1. reaction Al(N(CH3)2)2(acac)* → Al(N(CH3)2)2* + acac* on Al-terminated θ-CuAl2(001), acac: acetylacetonate: rev-vdW-DF2 (remark: the surface itself rearranges; DFT didn't follow the whole path) r(Al···O) of the scissile bond in the transition structure 1.78 Å, imaginary frequency of the transition state (magnitude, rigid slab) 128 cm-1, ZPE(TS) − ZPE(reactant state) -0.01 eV
2. gaseous Pt(PF3)4, 10 Pa in 100 Pa of N2: unimolecular rate theory on PBE0-D3(BJ) (remark: the same calculation in ωB97M-V missed its lab check on main-group rates) log k upper limit (base 10, k in s⁻¹) for total one-step unimolecular decomposition at 100 °C 4.2, log k upper limit (base 10, k in s⁻¹) for total one-step unimolecular decomposition at 200 °C 6.1, log k upper limit (base 10, k in s⁻¹) for total one-step unimolecular decomposition at 300 °C 6.6, log k upper limit (base 10, k in s⁻¹) for total one-step unimolecular decomposition at 400 °C 6.7
3. aqueous oxidation of the Si-Si bond of SiH2(OH)-SiH2CH3 (a cluster model of carbon-doped silicon) by peracetic acid, 3 further explicit waters, etchant at 1 mol/L, multistep oxidation: ωB97M-V/C-PCM//B3LYP-D4 (remark: this method missed its lab check; in ωB97M-V/SMD it lies below a neighboring minimum, so is no barrier from that side) free energy of activation from the separated reactants to the first transition state at 25 °C (Si–O bond formation with 2 hydrogen transfers) 82.7 kJ/mol, Gibbs energy ΔG at 25 °C of transition state 2 (2 hydrogen transfers) referenced to infinitely separated reactants 81.6 kJ/mol
4. a-InGaZnO (In:Ga:Zn = 2:2:1), O atom (neighbours Ga at 1.80 Å (which has 4 O), Ga at 1.80 Å (4 O); 2.92 Å from the defect) at interstitial H (charge -1; as H on metal; nearest metals Ga at 1.7 Å, Zn at 1.8 Å, Zn at 2.7 Å, Ga at 3.0 Å and Ga at 3.1 Å): LAK on r2SCAN geometries (remark: such values missed their lab check; a learned potential made the glass; usually not the lowest form at this charge; the sign means little, as η is near 1) ¹⁷O quadrupolar coupling constant C_Q 4.97 MHz, EFG asymmetry parameter η 0.95
5. a-InGaZnO (In:Ga:Zn = 5:1:6), O atom (bonded to 3 In and 1 Zn; 2.58 Å from the defect) at an O vacancy holding one H (charge -1; as H on metal; the missing O was bonded to 3 In; nearest metals In at 1.9 Å, In at 2.2 Å, In at 2.4 Å, In at 2.5 Å and Ga at 3.6 Å): DFT (r2SCAN) (remark: such values missed their lab check; a learned potential made the glass; it may ionize in a larger cell; metals trap two of the electrons, and in HSE06 such forms are almost never as stable as charge +1; includes a lasting rearrangement of the glass) ¹⁷O quadrupolar coupling constant C_Q 2.23 MHz, EFG asymmetry parameter η 0.88
6. missing O atom with H added, near the boundary of amorphous HfO2 on amorphous In3GaZn2O8, 0.5 Å into the amorphous In3GaZn2O8 from interface 1: HISS (remark: one site in one model; the passivant doesn't stay bonded at the defect; not checked against measurements) E_b(H) at constant q = +1 (vs. free H atom, E_b > 0 means bound) 3.87 eV, binding energy E_b referenced to an isolated H atom, positive for a bound state, for the Fermi level at the conduction band minimum of amorphous In3GaZn2O8 2.35 eV
7. gaseous Re(OH)2⁺, triplet, cation of: dihydroxorhenium: ωB97M-V//ωB97X-D3(BJ) (remark: a ground state's spin is unsure) E_el(quintet) − E_el(triplet) 0.14 eV
8. unpassivated MgO(100) surface, reaction MgCl2* + PMe3(g) → MgCl2(PMe3)* at a top Mg atom (originally bonded to 5 O), 1.41 nm² cell: RPBE//r2SCAN+rVV10 (remark: not checked against measurements; a state may be metastable) ΔE_uptake of the ligand 0.10 eV